Formula & Symmetry & System & Functional & Remark & Theoretical band gap E_g [eV] & expt. \\
\hline
InAlO3 & R32 & +1% biaxial strain in the (0001) plane & GW (G₀W₀@PBE) & - & 4.1 & - \\
IrP3 & Im-3 & on the lattice of IrAs3 & HSEsol & - & 0.8 & - \\
MgSnZn2O4 & P3m1 & - & HSE06 hybrid DFT & - & 0.8 & - \\
LiLaTa₂O₇ & No. 119 & - & AM05 & - & 2.2 & - \\
In2PAs & P-4m2 & -3% biaxial strain in the (001) plane & GGA-PBE & - & 0.0 & - \\
SnGe & No. 166 & +1.5% uniaxial strain along [11-20] & PBE+SOC & - & 0.0 & - \\
Fe2CoNi & P4/mmm & +4.5% shear strain between [001] and [100] & r2SCAN meta-GGA & - & 0.0 & - \\
LaYAl₂O₆ & No. 164 & - & r2SCAN meta-GGA & - & 3.9 & - \\
InGa₃O₆ & No. 146 & - & HSE06@PBE & - & 3.8 & (In0.25Ga0.75)2O3 (alloy): band gap = 4.55 eV (film) \\
YSc₂N₃ & No. 164 & -2% uniaxial strain along [0001] & PBEsol0 & doubtful: the step to a band edge, which was taken from another method's bands, may not hold here & 1.4 & - \\
HfVS₄ & No. 187 & +1.6% biaxial strain in the (0001) plane & PBE+D3(BJ) & - & 0.0 & - \\
Ga₄AlAs₄Sb & No. 44 & -3.6% uniaxial strain along [001] & r2SCAN meta-GGA & - & 0.6 & - \\
MgCdZn₂S₄ & No. 156 & +1% biaxial strain in the (0001) plane & PBEsol+D3(BJ) & - & 1.5 & - \\
CoAg & No. 156 & - & WC & - & 0.0 & - \\
NaLiTaNbO6 & R3 & - & GGA-PBE & - & 3.2 & - \\
GaAlN₂ & No. 10 & - & GGA-PBE & - & 1.7 & - \\
Al₃P₂As & No. 44 & +2% uniaxial strain along [001] & HSE06@PBE & - & 2.1 & - \\
WMo & No. 47 & -3% biaxial strain in the (100) plane & PW91 & - & 0.0 & - \\
InGa₂P₃ & No. 156 & - & DFT-LDA & - & 0.9 & - \\
In₃AlAs₄ & No. 160 & +1.5% biaxial strain in the (0001) plane & GGA-PBE & - & 0.0 & - \\
Sb3GaP4 & Cm & - & HSE06 hybrid DFT & - & 0.0 & - \\
body-centered cubic As & - & - & r2SCAN+D3(BJ) & - & 0.0 & As (grey amorphous): band gap = 1.2 eV (300 K) \\
Sc₂Ge₂Se₅ & - & 2D sheet, -1% biaxial strain in its plane & HSE06 hybrid DFT & - & 1.2 & - \\
InGaAl2N4 & P3m1 & +2% biaxial strain in the (11-20) plane & HSE06@PBE & - & 1.8 & - \\
Cu3GaN & Pm-3m & - & r2SCAN meta-GGA & - & 0.0 & - \\
H₂ZrTeO₆ & No. 148 & at 4 GPa & HSE06@PBE & - & 4.7 & - \\
InGa₅Se₄S₂ & No. 8 & - & HSE06@PBE & - & 1.6 & - \\
RuNiBi₂ & No. 164 & +1.6% biaxial strain in the (0001) plane & GGA-PBE & - & 0.0 & - \\
CSiO₄ & No. 216 & - & LAK & - & 5.6 & - \\
InAlN2 & R-3m & - & GGA-PBE & - & 1.7 & Al0.5In0.5N (alloy, wurtzite, P63mc): optical gap = 2.56 eV (film, sputtered on sapphire, degenerate n-type 10^20-10^21 cm-3, Burstein-Moss shifted) \\
vacancy-ordered double perovskite Cs₂SnCl₆ & - & - & HSEsol & - & 4.0 & band gap = 3.9 eV (vacancy-ordered double perovskite) \\
BiSbSe₃ & - & 2D sheet, -1% uniaxial strain along a shortest lattice vector & r2SCAN+D3(BJ) & - & 0.9 & - \\